PdGaF6 (P-1), neutral Ga vacancy, 32-atom cell by HSE06 → average DOS within approximately ±0.4 eV of the Fermi level 0.140 states/eV per atom
HfRu2FeC (P4/mmm, No. 123), neutral Ru-site vacancy (V_Ru), periodic cell with 30 atoms by optPBE-vdW → average DOS within approximately ±0.4 eV of the Fermi level 0.598 states/eV per atom, net spin magnetization integrated over the cell 0.008 μ_B, maximum spin magnetic moment on a single atom 0.002 μ_B
Ga5N3P2 (R3m, No. 160), neutral Ga-site vacancy (V_Ga) (site 2 of 5), 30-atom supercell, referenced to the pure elements by HSE06 (remark: doubtful: it includes the strain energy of another functional's geometry) → E_f 5.97 eV
BaLaTe2 (R3m, No. 160) by LDA → average DOS within approximately ±0.4 eV of the Fermi level 0.539 states/eV per atom
MgAg2Cu(100) surface (I4/mmm, No. 139), slab thickness = 6.0 Å by HSE06 → calculated Eg 0.00 eV
MgZn3S2Se2 (Pm, No. 6), neutral antisite Mg on the Zn sublattice (Mg_Zn) (site 3 of 3), 32-atom supercell, referenced to the pure elements by LDA (remark: doubtful: it includes the strain energy of another functional's geometry) → E_f -1.42 eV
HfTi4C2N3 (I4mm), (110) surface, 4.3 Å film by HSE06 → average DOS within approximately ±0.2 eV of the Fermi level 0.260 states/eV per atom
CdZn6Se3Te4 (R3m), neutral Te vacancy (site 4 of 4), 42-atom cell by rMS-RPBEl → calculated gap between the highest occupied and lowest unoccupied levels 0.142 eV